First-principles data

Q: What does HSE06 give for ZrTi2Ni9 in #166 (crystal structure from r2SCAN)?
A: The mean Fermi velocity v_F is 4.70 ×10⁵ m/s.

Task: estimate the LAK result for Lu2Pd2Pb in #127 (crystal structure from r2SCAN).
Answer: mean Fermi velocity v_F 6.72 ×10⁵ m/s

Q: What does PBEsol give for FeB-type HfSi (structure optimized with r2SCAN, axes chosen so that a > c > b)?
A: The mean Fermi velocity v_F is 5.35 ×10⁵ m/s.

Q: What does LAK give for ZrRe2 in P63/mmc (r2SCAN structure)?
A: The mean Fermi velocity v_F is 4.36 ×10⁵ m/s.

Q: What does r²SCAN give for Pd3Pb2As in #36 (r2SCAN-relaxed structure, c < b < a)?
A: The mean Fermi velocity v_F is 6.21 ×10⁵ m/s.

Task: estimate the LAK result for Hf5Si3 in #193 (crystal structure from r2SCAN).
Answer: mean Fermi velocity v_F 4.44 ×10⁵ m/s

Task: estimate the LAK result for HfCo3B2 in #191 (crystal structure from r2SCAN) (remark: the lattice has imaginary phonons at 295 K in one or more functionals).
Answer: mean Fermi velocity v_F 5.11 ×10⁵ m/s

Q: What does r2SCAN with spin–orbit coupling give for ZrCo3B2 in R-3m (r2SCAN structure)?
A: The mean Fermi velocity v_F is 3.52 ×10⁵ m/s.

Q: What does LAK give for Pd4S in #114 (crystal structure from r2SCAN)?
A: The mean Fermi velocity v_F is 3.10 ×10⁵ m/s.

Q: What does r2SCAN with spin–orbit coupling give for LaCu4P3 in P4/nmm (r2SCAN structure)?
A: The mean Fermi velocity v_F is 6.00 ×10⁵ m/s.

Q: What does r²SCAN give for Mg2Ir5AlB2 in #127 (crystal structure from r2SCAN)?
A: The mean Fermi velocity v_F is 7.10 ×10⁵ m/s.

Q: What does r2SCAN with spin–orbit coupling give for Nb4AlC3 MAX phase (crystal structure from r2SCAN)?
A: The mean Fermi velocity v_F is 4.22 ×10⁵ m/s.

Task: estimate the r2SCAN with spin–orbit coupling result for Y3Pd4 in R-3 (r2SCAN structure).
Answer: mean Fermi velocity v_F 4.42 ×10⁵ m/s

Task: estimate the r2SCAN with spin–orbit coupling result for YAu3 in #59 (DFT-r2SCAN optimised structure, a_0 < c_0 < b_0).
Answer: mean Fermi velocity v_F 7.32 ×10⁵ m/s

Task: estimate the r2SCAN with spin–orbit coupling result for cubic perovskite SrNbO3 in #221 (crystal structure from r2SCAN).
Answer: mean Fermi velocity v_F 6.95 ×10⁵ m/s

Task: estimate the r2SCAN with spin–orbit coupling result for SrZn2 in #74 (DFT-r2SCAN optimised structure, a_0 < c_0 < b_0).
Answer: mean Fermi velocity v_F 5.62 ×10⁵ m/s